Calculated properties

1. rock-salt magnesium monoxide, substitutional Ni impurity at the Mg site, charge -1, spin 1/2, about D2h symmetry, nucleus: Mg with 6 O at 1.99 to 2.12 Å, 4.23 Å from the atom with the most spin, mean of 2 alike: r2SCAN on HSE06 geometries ²⁵Mg quadrupolar coupling constant CQ -5.90 MHz, integrated spin magnetization in the atom's Voronoi volume 0.001 electrons
2. cassiterite (tin(IV) oxide), Li interstitial, defects of charge +1, no scattering by free electrons or holes, mean over crystal directions: r2SCAN + T-matrix and Boltzmann transport (remark: this method missed its lab check on dopants that give free carriers; the defect's scattering is probably a little low) defect concentration giving ΔκL/κL,0 = −10% at 300 K 5.8e+19 cm⁻³, defect concentration giving ΔκL/κL,0 = −50% at 300 K 9.7e+20 cm⁻³
3. layered hexagonal (held flat) ZnO with Al on 8.33% of the cation sites and compensating vacancies on 4.17% of the cation sites, stress-free, one quasi-random Zn42Al4O48 cell: r2SCAN+rVV10 cell volume per cation 21.99 Å^3, lattice parameter ratio c/a 1.294
4. monoclinic HfO2(001) on amorphous SiO2, Si atom (bonded to 4 O at 1.58 to 1.70 Å; 1.8 Å from the defect's centre; 1.1 Å into the amorphous SiO2 from the interface) at an O vacancy (charge +2; 0.6 Å into the amorphous SiO2 from the interface) in a stack: r2SCAN ΔSCF on HSE06 geometries (remark: atoms' shifts narrowly missed their lab check; one small model of the interface; atoms move off their sites; the frozen core made Si's shifts 12% too large in test molecules) Si 2p binding energy shift with respect to the same atom without the defect 1.66 eV
5. non-crystalline In–Ga–Zn oxide with [In]:[Ga]:[Zn] = 2:3:1, O atom (bonded to 1 In and 2 Ga; 2.98 Å from the defect) at interstitial H (charge +1; as a hydroxyl; nearest metals Ga at 2.6 Å, Zn at 2.6 Å, In at 2.7 Å, In at 2.7 Å and In at 2.7 Å): LAK on r2SCAN geometries (remark: such values missed their lab check; a learned potential made the glass; the structure isn't a minimum in HSE06; includes a lasting rearrangement of the glass) ¹⁷O C_Q 4.98 MHz
6. Zn-Si co-doped h-BN-like AlN (16.7% Zn, 16.7% Si of cation sites), constrained to be planar, on a wurtzite-phase (0001) template at -1% epitaxial strain, single quasirandom Al32Zn8Si8N48 supercell: DFT (r2SCAN) (remark: not checked against measurements) ΔE relative to the wurtzite film 570.1 meV per formula unit
7. reaction Ni(PF3)* → Ni* + PF3* on Ni/Si-terminated NiSi(010) (axes b < a < c): rev-vdW-DF2 (remark: this method missed its lab check; the surface itself rearranges; no saddle, as the path falls straight to the products) barrier along the proposed path, relative to the adsorbed reactant 0.46 eV
8. wurtzite GaN (P63mc), Mn on Ga's site next to interstitial F, charge +2, spin 1/2, about Cs symmetry, nucleus: Mn with 4 N at 1.56 to 1.90 Å, part of the defect and with the most spin: r2SCAN on HSE06 geometries (remark: may be spin-contaminated) integrated spin magnetization in the atom's Voronoi volume 1.323 electrons
9. o-Hf0.5Zr0.5O2(100) on a-SiO2, Zr atom (bonded to 6 O at 2.07 to 2.28 Å; 2.2 Å from the defect's centre; 4.0 Å into the orthorhombic Hf0.5Zr0.5O2 from the interface) at an O vacancy (charge +1; spin moment 1 μB; 4.5 Å into the orthorhombic Hf0.5Zr0.5O2 from the interface) in a stack: PBEsol ΔSCF on HSE06 geometries (remark: atoms' shifts narrowly missed their lab check; one small model of the interface; the alloy is an ordered stand-in) initial-state component of the Zr 3d CLS vs. the same atom in the defect-free cell 0.06 eV
10. α-cristobalite SiO2(101) with 4.9 NH2 per nm², band of the N-H stretch of weakly hydrogen-bonded NH2 bonded to Hf and Si (the lower in wavenumber of 2 such; one mode per cell) at the reacting site after the step N-H* + Hf(NEtMe)4 → N-Hf(NEtMe)3* + HNEtMe, 1.6 nm² cell: rev-vdW-DF2 (remark: such values missed their lab check in r2SCAN+rVV10; one of several forms of this termination; the product may have lower forms) harmonic wavenumber 3160 cm-1
11. zinc telluride (F-43m, cubic), Te monovacancy paired with the H interstitial, charge +1, C2v symmetry, local vibrational mode: the 2nd highest of 4 found about its light atoms, a bend or wag of H across its bonds to Zn and Zn: DFT (r2SCAN) H→D isotope shift of the defect's harmonic vibrational frequency -210.1 cm-1, ν(H)/ν(D) (harmonic, H → D at the defect) 1.404
12. elemental silicon (Fd-3m, cubic), substitutional Ni on the Si site at the 90° Shockley partial dislocation, Burgers vector 1/6⟨112⟩, line along ⟨110⟩, glide plane (111), core structure: glide set, with the single-period reconstruction, one defect per 15.4 Å of line: DFT (r2SCAN) (remark: this method missed its lab check; the clean core has a lower form, which was corrected for) defect–dislocation binding energy at EF = EV + 0.08 eV, positive for attraction 1.56 eV, defect–dislocation binding energy at EF = EV + 0.59 eV, positive for attraction 1.51 eV
13. undercoordinated In with one dangling bond, two bonds to P and one to O near the interface of Al2O3-capped, In-terminated InP(001), 0.4 Å into the InP from interface 2, the lower cation-terminated (001) face of InP against Al2O3, total charge +1, reaction: In-H + H in a bond of the channel → bare In + H2: HISS (remark: one path at one site in one model; the bonds that change differ from those named; not checked against measurements) energy of the transition structure minus the summed energies of a lone neutral dangling bond, a gas-phase H2 molecule and a hole at the InP VB maximum -0.17 eV
14. osmium (P63/mmc, hexagonal), N interstitial, NH3 and H2 partial pressures of 1 bar each, compound formation neglected: r2SCAN+rVV10 on rescaled r2SCAN geometries (remark: the same calculation in r2SCAN missed its lab check on heats of solution) log₁₀ solubility of N (N/host atomic ratio) at 100 °C -51.6, log₁₀ solubility of N (N/host atomic ratio) at 400 °C -28.1, log₁₀ solubility of N (N/host atomic ratio) at 800 °C -17.0
15. CoH(PF3)4 adsorbed on Si-terminated CoSi2(111) precovered with 5.4 Cl per nm², 1.49 nm² cell: rev-vdW-DF2 max. Co-P bond length (adsorbate) 2.07 angstrom, max. F-P bond length (adsorbate) 1.58 angstrom, Co–H bond length in the adsorbate 1.50 angstrom
16. H2O2(a) → OOH(a) + H(a) on the Mo(110) surface with a preadsorbed chlorine density of 8.9 atoms/nm², A = 1.12 nm²: harmonic transition-state theory on optB88-vdW//rev-vdW-DF2 (remark: the same calculation in rev-vdW-DF2 missed its lab check on clean surfaces' barriers; an adsorbed state may be short-lived; only a state on top of the layer, and a chemisorbed one may have been missed; only an estimate, as no saddle converged; may be too fast, as any rise to the separated fragments isn't counted; a reactant or product has no intact minimum) log₁₀ of the forward rate constant kf (s⁻¹) at 200 °C 1.7, log₁₀ of the forward rate constant kf (s⁻¹) at 300 °C 3.3, log₁₀ of the forward rate constant kf (s⁻¹) at 400 °C 4.5
17. α-aluminium oxide (R-3c, rhombohedral), substitutional Mn impurity at the Al site, charge +1, spin 3/2, about C3 symmetry, nucleus: Mn with 6 O at 1.87 to 1.92 Å, part of the defect and with the most spin: r2SCAN on HSE06 geometries (remark: transition-metal guests' couplings missed their lab check; the orbital term is left out, and may be large) isotropic ⁵⁵Mn HFC a_iso -106 MHz, ⁵⁵Mn anisotropic hyperfine coupling b (A∥ = a + 2b) 0.76 MHz
18. hydroxylated hexagonal La2O3(0001), with 10.0 OH per nm², surface O atom (bonded to 3 La, and to Zr of the adsorbate; 0.1 Å below the adsorbate-free surface's top heavy atom) beside the adsorbed product of the step O-H* + O-Zr(C5H5)(NMe2)2* → (O)2Zr(C5H5)(NMe2)* + HNMe2 (earlier: ZrCp(NMe2)3 binds at O-H and loses NMe2 as HNMe2), coverage 0.83 per nm²: PBEsol ΔSCF on r2SCAN+rVV10 geometries (remark: its lab check passed, but had no case like this; one of several forms of this termination; the surface is metastable, as it has a lower form; the product may have lower forms; a little less sure, as it converged slowly) binding energy Eb of the oxygen 1s level with respect to the vacuum level of the surface without adsorbates (calibrated to one measured line) 532.82 eV
19. the reaction cyclo[CCH(O)CHCHCH]* + O* → cyclo[C(O)CCHCHCH]* + OH* on Cu(111): harmonic transition-state theory on optB88-vdW//rev-vdW-DF2 (remark: the same calculation in rev-vdW-DF2 missed its lab check on barriers) log10 of the forward rate coefficient in s⁻¹ per surface site at 200 °C, for unit coverages of the reactants 7.9, log10 of the forward rate coefficient in s⁻¹ per surface site at 300 °C, for unit coverages of the reactants 8.9, log10 of the forward rate coefficient in s⁻¹ per surface site at 400 °C, for unit coverages of the reactants 9.6, log10 of the backward rate constant in site⁻¹ s⁻¹ at 300 °C and unit coverages 2.1
20. non-crystalline In–Ga–Zn oxide with [In]:[Ga]:[Zn] = 5:1:6, O atom (bonded to 2 In and 2 Zn; 3.29 Å from the defect) at an O vacancy (charge 0; the missing O was bonded to 2 In and 2 Zn; nearest metals In at 1.6 Å, In at 1.9 Å, Zn at 2.3 Å, Zn at 2.7 Å and Zn at 2.9 Å): DFT (r2SCAN) (remark: not checked against measurements; a learned potential made the glass; with the core hole its sign may differ) O 1s binding energy shift in the initial-state approximation, relative to the O mean in the pristine film 0.30 eV, defect-induced initial-state shift in the O 1s binding energy of the same atom 0.13 eV
21. tantalum heminitride (P-31m, trigonal), Ca diffusion by exchange with a vacancy, on the Ta sublattice, in a pair with one Ta vacancy: RPBE on r2SCAN geometries (remark: the same calculation in r2SCAN missed its lab check) activation energy for diffusion with a frozen-in vacancy concentration 3.46 eV
22. amorphous In-Ga oxide (In:Ga = 1:5), O atom (bonded to 3 Ga; 3.68 Å from the defect) at an O vacancy with two H 4.2 and 7.2 Å away (charge +2; as one H on metal and a hydroxyl; the missing O was bonded to 3 Ga; the metals nearest to the vacant site are Ga at 1.9 Å, Ga at 2.2 Å, Ga at 2.3 Å, Ga at 3.0 Å and Ga at 3.0 Å): LAK on r2SCAN geometries (remark: such values missed their lab check; a learned potential made the glass) ¹⁷O C_Q 3.84 MHz
23. Cu(iPr-amd) + NH2 → Cu(CH3CH(CH3)NC(CH3)NC(CH3)CH3) + NH3 in the gas phase, iPr-amd: N,N'-diisopropylacetamidinate: PBE0-D3(BJ)//ωB97X-D3(BJ) (remark: the same calculation in ωB97M-V missed its lab check on activation energies; the saddle lies below the separated products) activation enthalpy at 298 K relative to the separated reactants on the doublet surface -140.8 kJ/mol
24. beta-Si3N4 (P63/m), O on N's site next to a vacancy of N, on the N site with 3 Si neighbours at a mean 1.73 Å and the N site with 3 Si neighbours at a mean 1.74 Å, net spin 0 μB at charge 0 and 1 μB at charge -1, in a metastable form at charge -1: HISS mass-weighted displacement ΔQ between charge states 0 and -1 1.92 amu^½ Å, maximum ionic displacement between the 0 and -1 charge states 0.20 angstrom